Simulation summary

Crystal	Space group	Functional	Result
monoclinic Cs2LaBiS4	P2/m	PET-OMat-S (machine-learned potential)	Hill shear modulus 20.57 GPa; E_VRH 51.84 GPa; Poisson's ratio from the Hill-averaged bulk and shear moduli 0.260; polycrystalline longitudinal sound velocity 3.638 km s⁻¹; polycrystalline transverse sound velocity 2.072 km s⁻¹; Debye temperature Θ_D from the average sound velocity 215.7 K
triclinic Ta2HfNbC2	P-1	r²SCAN	Hill shear modulus 105.7 GPa; E_VRH 273.5 GPa; enthalpy of mixing ΔH_mix from the C2/m end members TaNbC and TaHfC -3.309 meV atom⁻¹; Poisson's ratio from the Hill-averaged bulk and shear moduli 0.294; polycrystalline longitudinal sound velocity 5.364 km s⁻¹; polycrystalline transverse sound velocity 2.895 km s⁻¹
orthorhombic Nb6MoW5	Imm2	PET-MAD-S 1.6 (machine-learned potential)	Hill shear modulus 61.45 GPa; E_VRH 164.3 GPa; highest zone-center phonon frequency of the computed cell 211.1 cm^-1; enthalpy of mixing ΔH_mix from the Fd-3m end members NbW and NbMo 0.786 meV atom⁻¹; Poisson's ratio from the Hill-averaged bulk and shear moduli 0.337; polycrystalline longitudinal sound velocity 4.409 km s⁻¹
Rh5Ni	P4/mmm	MACE-MPA-0 (machine-learned potential)	Hill shear modulus 130.4 GPa; E_VRH 336.7 GPa; second-order elastic constant C11 468.6 GPa; second-order elastic constant C12 135.9 GPa; second-order elastic constant C13 208.0 GPa; second-order elastic constant C33 377.5 GPa